Q: What does HISS give for a-In-Ga-Zn-O (In:Ga:Zn = 1:4:1) containing an Cl_i defect (EF at the CBM, referenced to ½Cl2) (remark: a learned potential made the glass; not checked against measurements)?
A: The standard deviation over sites of the formation energy (charge -1) is 0.58 eV.

Q: What does HISS give for an O vacancy in amorphous In-W-Zn oxide (In:W:Zn = 3:1:2) (Fermi level at the conduction band minimum, against ½O2) (remark: a learned potential made the glass; not checked against measurements; single trapped electrons weren't searched, and may be lower in hybrids; some of its traps are shallow in r2SCAN, and may ionise in a larger cell; at some sites another trap is over 1 eV lower)?
A: The standard deviation over sites of the formation energy (charge 0) is 0.46 eV.

Q: What does r2SCAN give for an O vacancy with one H inside, in amorphous InSbO (cation ratio In:Sb = 5:1) (EF at the CBM, chemical potentials referenced to ½O2 and ½H2) (remark: a learned potential made the glass; not checked against measurements)?
A: The standard deviation over sites of the formation energy (charge +1) is 0.33 eV.

Task: estimate the HSE06 result for a-In-Ga-Zn-O (In:Ga:Zn = 1:3:2) containing an O_i defect (EF at the CBM, referenced to ½O2) (remark: a learned potential made the glass; not checked against measurements, and a related check on crystals missed).
Answer: standard deviation over sites of the formation energy (charge -2) 0.40 eV

Task: estimate the DD-PBE0 result for oxygen vacancy in amorphous indium–silicon oxide (In:Si atomic ratio 14:1) (EF at the CBM, referenced to ½O2) (remark: a learned potential made the glass; not checked against measurements; some of its traps are shallow in r2SCAN, and may ionise in a larger cell).
Answer: standard deviation over sites of the formation energy (charge 0) 0.65 eV